Calculated properties

Compound, System, Theory, Remark, Result
the gas-phase silylation NbBr5 + Si2H6 → Nb(SiH3)Br4 + SiH3Br, -, PW6B95-D3(BJ)//ωB97X-D3(BJ), not checked against measurements, enthalpy change of the reaction at 298 K 5.2 kJ/mol
HfCl4 + Zn(C2H5)2 → Hf(C2H5)Cl3 + Zn(C2H5)Cl (gas-phase ligand exchange), -, ωB97M-V//ωB97X-D3(BJ), not checked against measurements, enthalpy change of the reaction at 298 K 19.1 kJ/mol; Gibbs free energy of reaction at 100 °C and 1 bar 12.7 kJ/mol; Gibbs free energy of reaction at 200 °C and 1 bar 11.1 kJ/mol; Gibbs free energy of reaction at 300 °C and 1 bar 9.4 kJ/mol; Gibbs free energy of reaction at 400 °C and 1 bar 7.8 kJ/mol
gas-phase reaction WCl4 + H2 → WHCl3 + HCl, -, r²SCAN-D4//PBE0-D3(BJ), not checked against measurements, reaction enthalpy ΔHr at T = 298 K 106.2 kJ/mol
gas-phase formation of Zr(OOH)Cl3 and HCl from ZrCl4 and H2O2 by protonolysis, -, r²SCAN-D4//ωB97X-D3(BJ), the same calculation in ωB97M-V missed its lab check on transition metals' reaction enthalpies, enthalpy change of the reaction at 298 K -5.3 kJ/mol
homogeneous gas reaction Zn(CH3)2 + CH3 → Zn(CH2)(CH3) + CH4 (abstraction route), -, PBE0-D3(BJ)//ωB97X-D3(BJ), -, enthalpy change of the reaction at 298 K -18.7 kJ/mol
gas-phase reaction GaH2(OiPr) → GaH2(OH) + propene, -, ωB97M(2)//PBE0-D3(BJ), not checked against measurements, reaction enthalpy ΔHr at T = 298 K 61.2 kJ/mol
gas-phase silylation reaction MoOCl3 + SiHCl3 → MoO(SiCl3)Cl2 + HCl, -, PBE0-D3(BJ)//ωB97X-D3(BJ), not checked against measurements, enthalpy change of the reaction at 298 K 52.3 kJ/mol
the gas-phase reaction GaH2(OiPr) → GaH3 + Me2CO, -, CCSD(T)//PBE0-D3(BJ), not checked against measurements, reaction enthalpy ΔHr at T = 298 K 120.2 kJ/mol
gas-phase reaction MoH2Cp2 + HOSiH2OSiH2OH → MoH(OSiH2OSiH2OH)Cp2 + H2, second reactant: a molecular model of a pair of neighbouring silanols; surface modeled: silica, PW6B95-D3(BJ)//ωB97X-D3(BJ), not checked against measurements, enthalpy change of the reaction at 298 K -21.0 kJ/mol
the gas-phase addition WO2Cl2 + HCHO → W(HCOO)(OH)Cl2, -, PW6B95-D3(BJ)//ωB97X-D3(BJ), not checked against measurements; strong spin-orbit coupling is left out, enthalpy change of the reaction at 298 K 37.3 kJ/mol
gas-phase reaction HfCp2Cl2 + SiF(OH)(OSiH3)2 → Hf(OSiF(OSiH3)2)Cp2Cl + HCl, second reactant: a molecular model of a silanol beside a fluoride; surface modeled: silica, PBE0-D3(BJ)//ωB97X-D3(BJ), not checked against measurements, enthalpy change of the reaction at 298 K -0.1 kJ/mol
ZnCl2 + Al(C2H5)3 → Zn(C2H5)Cl + Al(C2H5)2Cl (gas-phase ligand exchange), -, r²SCAN-D4//ωB97X-D3(BJ), not checked against measurements, enthalpy change of the reaction at 298 K -54.2 kJ/mol
gas-phase formation of In(HCOO)Cl2 and HCl from InCl3 and HCOOH by protonolysis, -, r²SCAN-D4//ωB97X-D3(BJ), -, enthalpy change of the reaction at 298 K -6.3 kJ/mol
the gas-phase reaction Ru(C2H5)Cp(CO) + Si(NH2)4 → RuH(NHSi(NH2)3)(C2H5)Cp(CO), second reactant: a molecular model of an amino group; surface modeled: silicon nitride, PBE0-D3(BJ)//ωB97X-D3(BJ), "not checked against measurements; a species has a lower, rearranged form", enthalpy change of the reaction at 298 K 67.3 kJ/mol
gas-phase reaction ZnCl(OEt) → ZnHCl + MeCHO, -, r²SCAN-D4//PBE0-D3(BJ), not checked against measurements, reaction enthalpy ΔHr at T = 298 K 82.5 kJ/mol
gas-phase reaction Ti(C5Me5)(OMe)3 + H2 → Ti(C5Me5)H(OMe)2 + MeOH, -, PBE0-D3(BJ), not checked against measurements, "reaction enthalpy ΔHr at T = 298 K 112.2 kJ/mol; entropy of reaction, ΔS_rxn (T = 298 K, P = 1 bar) 49 J/(mol K)"
formation of W(SiCl2F)F5 from WF6 and SiCl2 via gas-phase insertion, -, ωB97M-V//ωB97X-D3(BJ), this method missed its lab check on transition metals' reaction enthalpies, enthalpy change of the reaction at 298 K -106.8 kJ/mol; Gibbs free energy of reaction at 100 °C and 1 bar -49.0 kJ/mol; Gibbs free energy of reaction at 200 °C and 1 bar -32.4 kJ/mol; Gibbs free energy of reaction at 300 °C and 1 bar -15.8 kJ/mol; Gibbs free energy of reaction at 400 °C and 1 bar 0.8 kJ/mol
the gas-phase abstraction MoO2Cl2 + SiH3 → MoO2Cl + SiH3Cl, -, PBE0-D3(BJ)//ωB97X-D3(BJ), the same calculation in ωB97M-V missed its lab check on transition metals' reaction enthalpies, enthalpy change of the reaction at 298 K -35.2 kJ/mol
the gas-phase reaction AlH2(EtCp) → AlH2 + EtCp, -, ωB97M(2)//PBE0-D3(BJ), not checked against measurements, reaction enthalpy ΔrH at T = 298 K 341.7 kJ/mol
In(CH3)3 + AlI3 → In(CH3)2I + Al(CH3)I2 (gas-phase ligand exchange), -, CCSD(T)//ωB97X-D3(BJ), not checked against measurements, enthalpy change of the reaction at 298 K -50.7 kJ/mol
gas-phase reaction MoOCl4 + Si(NH2)(OSiH3)3 → Mo(NHSi(OSiH3)3)(OH)Cl4, second reactant: a molecular model of an amino group on oxide; surface modeled: silicon oxynitride, PW6B95-D3(BJ)//ωB97X-D3(BJ), not checked against measurements, enthalpy change of the reaction at 298 K 43.1 kJ/mol
gas-phase reaction Hf(NMe2)3(O2CH) → HfH(NMe2)3 + CO2, -, CCSD(T)//PBE0-D3(BJ), not checked against measurements, reaction enthalpy ΔHr at T = 298 K 185.5 kJ/mol
TaBr5 + AlI3 → TaBr4I + AlBrI2 (gas-phase ligand exchange), -, r²SCAN-D4//ωB97X-D3(BJ), not checked against measurements, enthalpy change of the reaction at 298 K 2.6 kJ/mol
the gas-phase abstraction WOCl4 + H → WOCl3 + HCl, -, PW6B95-D3(BJ)//ωB97X-D3(BJ), the same calculation in ωB97M-V missed its lab check on transition metals' reaction enthalpies; strong spin-orbit coupling is left out, enthalpy change of the reaction at 298 K -142.5 kJ/mol